Simulation summary

When PtPdAuBi [No. 216] is calculated with r2SCAN+SOC (remark: doubtful), the electronic density of states near the Fermi level (within about 0.4 eV) is 0.413 states/eV per atom.

We ran r2SCAN+D3(BJ) on a neutral Se vacancy (site 6 of 7) in Ta4MoS3Se7 [No. 160] (45-atom host supercell) and found that its electronic density of states near the Fermi level (within about 0.4 eV) is 0.489 states/eV per atom.

We ran DFT (PBEsol) on TaPtSi [P21/m] and found that its electronic density of states near the Fermi level (within about 0.4 eV) is 0.315 states/eV per atom, its Voigt–Reuss–Hill shear modulus is 90.78 GPa, its Young's modulus (Voigt–Reuss–Hill average) is 238.9 GPa, its Poisson's ratio (Voigt–Reuss–Hill average) is 0.316, its isotropic aggregate VP is 4.788 km s⁻¹ and its transverse wave speed cT in a polycrystalline solid is 2.483 km s⁻¹.

When the (10-10) surface of Cd2ZnSe3 [P31m] (12.6 Å film) is calculated with WC, the ionisation energy is 5.7 eV.

We ran r2SCAN meta-GGA on a vanadium-for-Mn substitution (site 1 of 2) in MgCuMn3O8 [No. 12] (sublattice concentration 1/6) (remark: doubtful) and found that its electronic density of states near the Fermi level (within about 0.4 eV) is 0.349 states/eV per atom, its DOS spin polarization near EF is 38.91 % and its total spin magnetic moment of the cell is 16.21 μ_B.

When a Ru-for-Ir substitution in LaIrO4 [No. 14] (sublattice concentration 1/4) is calculated with vdW-DF-cx, the electronic density of states near the Fermi level (within about 0.4 eV) is 0.661 states/eV per atom, the DOS spin polarization near EF is 3.76 %, the total spin magnetic moment of the cell is 1.194 μ_B and the maximum atom-resolved spin moment is 0.903 μ_B.

When a Pb-for-Ga substitution (next to 8 Ga and 4 Mn) in Mn2Ga3 [No. 83] (sublattice concentration 1/18) is calculated with r2SCAN+rVV10, the ΔE_sub is 2.0 eV.

When a neutral Ni-on-Al antisite (site 1 of 5) in NiAg4Al5 [Pm] (40-atom cell) is calculated with r2SCAN meta-GGA, the electronic density of states near the Fermi level (within about 0.4 eV) is 0.289 states/eV per atom.